{"formula": "gallium nitride", "case": "Be interstitial paired with a P substitutional on N, charge +2, Cs symmetry, local vibrational mode: the 2nd highest of 6", "xc": "RPBE at r²SCAN's lattice", "remark": "may lie within the host's longitudinal optical band", "harmonic vibrational wavenumber [1/cm]": 772}
{"formula": "bare h-La₂O₃(0001)", "case": "band of the Hf-Cl stretch of Cl bonded to Hf (mixed with the La-O stretch of O bonded to Hf and two La; one mode per cell) at the reacting site after the step HfCl4 → HfCl3* + Cl*, A_cell = 1.2 nm²", "xc": "r²SCAN+rVV10", "remark": "such values missed their lab check in r2SCAN+rVV10; other bonds also changed, which the equation doesn't show; the product may have lower forms", "ω_harm [1/cm]": 368}
{"formula": "adsorbate-free Ru(0001)", "case": "band of the symmetric Ru-B stretch of B bonded to three Ru (one mode per cell) at the reacting site after the step BH3 → BH2* + H*, A_cell = 1.0 nm²", "xc": "PBEsol", "remark": "such values missed their lab check in r2SCAN+rVV10; the product may have lower forms", "ω_harm [1/cm]": 561}
{"formula": "gallium arsenide", "case": "N interstitial, charge 0, C2v symmetry, local vibrational mode: the highest of 3, mainly a stretch of As-N", "xc": "r2SCAN", "harmonic vibrational wavenumber [1/cm]": 769, "harmonic mode frequency ω (64-site supercell, Brillouin zone sampled at one point) [1/cm]": 764, "harmonic LVM frequency (defect nitrogen as ¹⁵N instead of ¹⁴N) [1/cm]": 746}
{"formula": "(101̄0) surface of AlN with one NH₂ group bonded to each outermost aluminum and one hydrogen atom to each outermost nitrogen", "case": "band of the Al-N stretch of NH2 bonded to Al (mixed with the motion of the slab's own bonds; the lower in wavenumber of 2 such; 5 modes per cell) at the reacting site before the step N-H* + HfCl4 → N-HfCl3* + HCl, A_cell = 0.9 nm²", "xc": "HSE06-D3(BJ)", "harmonic freq. (intensity-weighted avg.) [1/cm]": 717}
{"formula": "SiO₂(101) (α-cristobalite, 4.9 single silanols/nm²)", "case": "band of the antisymmetric Ru-C stretch of C bonded to O and Ru (one mode per cell) at the reacting site after the step O-H* + RuCpEt(CO)2 → O-Ru(C5H5)(CO)2* + C2H6, A_cell = 1.6 nm²", "xc": "r²SCAN+rVV10", "remark": "such values missed their lab check in r2SCAN+rVV10; the product may have lower forms", "ω_harm [1/cm]": 503, "harmonic frequency ω of the deuterated analog (D for H) [1/cm]": 498}
{"formula": "diamond(111), with one H on each top C atom", "case": "band of the antisymmetric Hf-N stretch of N bonded to two C and Hf (mixed with the torsion of CH3 bonded to N; skeletal bend at N bonded to two C and Hf; 2 modes per cell) at the reacting site after the step C-H* + Hf(NMe2)4 → C-Hf(NMe2)3* + HNMe2, 0.9 nm² cell", "xc": "rev-vdW-DF2", "remark": "the product may have lower forms; less sure, as it couples to atoms that were held", "harmonic freq. (intensity-weighted avg.) [1/cm]": 297}
{"formula": "zinc oxide", "case": "Li interstitial paired with a Cu substitutional on Zn, charge 0, Cs symmetry, local vibrational mode: the 3rd highest of 7", "xc": "HSE06 at r²SCAN's lattice", "remark": "its lab check passed, but had no case like this", "harmonic vibrational wavenumber [1/cm]": 637}
{"formula": "amorphous InGaZnO₄ with a surface OH density of 6.9 nm⁻²", "case": "band of the wag of SiH2 bonded to N and O (mixed with the scissor of SiH2 bonded to N and O; one mode per cell) at the reacting site before the step O-H* + O-SiH2(NEt2)* → (O)2SiH2* + HNEt2 (earlier: SiH2(NEt2)2 binds at O-H and loses NEt2 as HNEt2), A_cell = 1.2 nm²", "xc": "r²SCAN+rVV10", "remark": "such values missed their lab check in r2SCAN+rVV10; one small patch, and a learned potential made the glass", "ω_harm [1/cm]": 960, "harmonic frequency ω of the deuterated analog (D for H) [1/cm]": 707}
{"formula": "Si(001)-2×1 surface without adsorbates", "case": "band of the antisymmetric deformation of GeH3 bonded to Si (2 modes per cell) at the reacting site after the step GeH4(g) → GeH3* + H* (at the two atoms of one dimer (bare Si and bare Sn)), A_cell = 2.4 nm²", "xc": "r²SCAN+rVV10", "remark": "the product may have lower forms", "harmonic freq. (intensity-weighted avg.) [1/cm]": 875, "harmonic frequency ω of the deuterated analog (D for H) [1/cm]": 622}
{"formula": "hydroxylated monoclinic HfO2(-111), with 2.3 terminal OH and 2.3 bridging OH per nm²", "case": "gain peak (mostly the umbrella of CH3 bonded to S) in the infrared difference spectrum (after less before, reacting groups only, field normal to the surface, 20 cm-1 line width) of the step OH* + MeSO3H → O3SMe* + H2O, 1.3 nm² cell", "xc": "r²SCAN+rVV10", "remark": "such values missed their lab check in r2SCAN+rVV10; the product may have lower forms", "ω_harm [1/cm]": 1340}
{"formula": "θ-alumina", "sg": "C2/m, #12", "case": "H interstitial paired with a Hf substitutional on Al, charge 0, Cs symmetry, local vibrational mode: the 2nd highest of 3", "xc": "r2SCAN", "harmonic vibrational wavenumber [1/cm]": 1478, "harmonic mode frequency ω (100-site supercell, Brillouin zone sampled at one point) [1/cm]": 1481, "harmonic frequency with the defect's H replaced by D [1/cm]": 1081, "harmonic wavenumber after ¹⁶O → ¹⁸O isotopic substitution of one oxygen atom 2.18 Å from the defect's hydrogen [1/cm]": 1475}
{"formula": "cubic calcium fluoride", "case": "F self-interstitial paired with an O substitutional on F, charge -1, C3v symmetry, local vibrational mode: the 2nd highest of 3, 2-fold degenerate", "xc": "PBEsol at r²SCAN's lattice", "remark": "may lie within the host's longitudinal optical band", "harmonic vibrational wavenumber [1/cm]": 444}
{"formula": "β-Si3N4(0001) with 6.0 NH2 and 6.0 NH per nm²", "case": "band of the Si-N stretch of NH2 bonded to Si (the lower in wavenumber of 2 such; one mode per cell) at the reacting site after the step N-HfCl(NH2)2* + NH3 → N-Hf(NH2)3* + HCl (earlier: HfCl4 binds at N-H and loses Cl as HCl, then NH3 replaces the grafted group's Cl with NH2, releasing HCl (twice)), 1.5 nm² cell", "xc": "rev-vdW-DF2", "remark": "such values missed their lab check in r2SCAN+rVV10; the product may have lower forms; less sure, as it couples to atoms that were held", "ω_harm [1/cm]": 782}
{"formula": "bixbyite yttrium oxide", "case": "Si substitutional on Y paired with a N substitutional on O, charge 0, C1 symmetry, local vibrational mode: the 2nd highest of 4, mainly a stretch of O-Si", "xc": "PBEsol at r²SCAN's lattice", "remark": "its lab check passed, but had no case like this", "harmonic vibrational wavenumber [1/cm]": 678}
{"formula": "zinc telluride", "case": "H interstitial paired with a Cl substitutional on Te, charge 0, C2v symmetry, local vibrational mode: the highest of 4, an asymmetric Zn-H-Zn stretch", "xc": "RPBE at r²SCAN's lattice", "remark": "rough, as the stretch pulls hard on its neighbours", "harmonic mode frequency ω (64-site supercell, Brillouin zone sampled at one point) [1/cm]": 1496}